{"formula": "Ba3NiO4", "sg": "R-3c", "case": "Si substituting for O (next to 1 Ni), 12.5% Si", "xc": "BLYP", "remark": "doubtful: the moment doesn't fit the electron count, so bands are partly filled on this k-mesh", "M_tot per cell [Bohr magnetons]": 3.689, "maximum spin magnetic moment on a single atom [Bohr magnetons]": 1.262}
{"formula": "CdInSbSe(11-20)", "sg": "No. 160", "case": "d_slab = 11.2 Å", "xc": "HSEsol", "calculated band-gap energy [eV]": 1.40}
{"formula": "Hf3Ta2NbC6", "sg": "No. 2", "case": "neutral Nb(Hf) (site 1 of 2), supercell of 24 atoms", "xc": "PBEsol+DMFT", "largest screened d-shell local moment in the paramagnetic phase [Bohr magnetons]": 0.079, "maximum instantaneous local moment of a d shell [Bohr magnetons]": 1.659}
{"formula": "Nb5Mo4", "sg": "P-3m1", "xc": "DFT-HSE06", "calculated band-gap energy [eV]": 0.00}
{"formula": "In3Se2S2(010)", "sg": "No. 12", "case": "d_slab = 7.7 Å", "xc": "DFT-PBEsol", "E_vac − E_CBM [eV]": 3.97}
{"formula": "Hf2CuGe2(010)", "sg": "No. 12", "case": "d_slab = 3.8 Å", "xc": "DFT-HSE06", "calculated band-gap energy [eV]": 0.00}
{"formula": "VNi5", "sg": "Cmmm", "xc": "MEAM (force field)", "remark": "doubtful: it relaxed to a cell whose proportions differ from the given one's by over 8%", "lowest zone-centre optic mode frequency (negative when imaginary) [1/cm]": 123.1}
{"formula": "karelianite (vanadium sesquioxide)", "xc": "AM05", "density of states within about 0.4 eV of the Fermi energy [states/eV per atom]": 0.824, "spin polarization near the Fermi level [%]": 48.45, "maximum spin magnetic moment on a single atom [Bohr magnetons]": 1.162, "expt.": "ordered moment = 1.2 μB (for V)"}
{"formula": "CoPd3Se6", "sg": "No. 148", "xc": "PET-OMat-S (machine-learned potential)", "Voigt–Reuss–Hill shear modulus [GPa]": 17.80, "modulus of elasticity (Hill average) [GPa]": 46.03, "elastic modulus C11 [GPa]": 98.49, "elastic modulus C12 [GPa]": 46.97, "elastic modulus C13 [GPa]": 23.56, "elastic modulus C33 [GPa]": 28.79}
{"formula": "Ta5Ru(010)", "sg": "No. 65", "case": "d_slab = 13.7 Å", "xc": "WC", "density of states within about 0.2 eV of the Fermi energy [states/eV per atom]": 0.903}
{"formula": "ScZr2Fe(100)", "sg": "No. 62", "case": "d_slab = 9.4 Å", "xc": "HSE03", "density of states within about 0.2 eV of the Fermi energy [states/eV per atom]": 0.882}
{"formula": "Zr3Se4Te2", "case": "neutral v(Se) (site 1 of 2) in a sheet, supercell of 27 atoms", "xc": "HISS", "E_vac − E_CBM [eV]": 4.69}
{"formula": "Sn2Si2CGe3", "sg": "Cmm2", "xc": "DFT-PBEsol", "lattice parameter along the a axis [Å]": 7.848, "cell length b [Å]": 15.61, "c [Å]": 5.553}
{"formula": "Ta2Pd4Ag2Hg", "sg": "Cm", "xc": "mBEEF", "density of states within about 0.4 eV of the Fermi energy [states/eV per atom]": 0.459}
{"formula": "YSc2Pd4In", "sg": "No. 166", "xc": "DFT-HSE06", "density of states within about 0.4 eV of the Fermi energy [states/eV per atom]": 0.464}
{"formula": "Ta2W3MoN6", "sg": "No. 8", "case": "neutral v(N) (next to 1 Ta and 5 W), supercell of 36 atoms", "xc": "r²SCAN+SOC", "density of states within about 0.4 eV of the Fermi energy [states/eV per atom]": 0.361}
{"formula": "Ga4Al2BP7", "sg": "No. 160", "case": "Zn(Al) (site 2 of 2), 1-in-6 replacement", "xc": "DFT-r2SCAN", "lattice parameter along the a axis [Å]": 3.770, "c [Å]": 65.12, "⟨dNN⟩ (dopant site, 4-fold coordination) [Å]": 2.330, "ΔV_atom/V_atom [%]": -0.319}
{"formula": "VW(110)", "sg": "No. 227", "case": "d_slab = 8.7 Å", "xc": "DFT-HSE06", "electron work function [eV]": 4.96}
{"formula": "Ni6HfGe4", "sg": "No. 187", "case": "neutral v(Ge) (6-fold site), supercell of 33 atoms", "xc": "DFT-PBEsol", "density of states within about 0.4 eV of the Fermi energy [states/eV per atom]": 0.560}
{"formula": "Zr2Ru2Ir3Rh", "sg": "Fmmm", "xc": "DFT-PBEsol", "cell volume per atom [Å³ per atom]": 15.1}
{"formula": "TiS2", "sg": "I41/amd", "case": "Mo substituting for Ti, 1 in 8", "xc": "DFT-r2SCAN", "lattice parameter along the a axis [Å]": 6.918, "c [Å]": 9.758, "⟨dNN⟩ (dopant site, 6-fold coordination) [Å]": 2.420, "ΔV_atom/V_atom [%]": -1.098}
{"formula": "Zr3CN2", "sg": "No. 187", "xc": "DFT-r2SCAN", "lattice parameter along the a axis [Å]": 3.220, "c [Å]": 16.59}
{"formula": "Ta3B4", "sg": "No. 71", "case": "Sr(Ta) (7-fold site), 1-in-15 replacement", "xc": "r²SCAN+rVV10", "remark": "doubtful: it includes the strain energy of another functional's geometry", "substitutional energy [eV]": 5.61}
{"formula": "TaWMoP3", "sg": "Pmm2", "case": "neutral W-on-Ta antisite (site 1 of 2), 48-atom cell", "xc": "DFT-r2SCAN", "density of states within about 0.4 eV of the Fermi energy [states/eV per atom]": 0.361}